DFT results

Formula  Symmetry  Method  Formation energy [eV per atom]
Cr$_{2}$MgF$_{12}$  P$\bar{1}$, No. 2  r2SCAN+U+rVV10  -2.60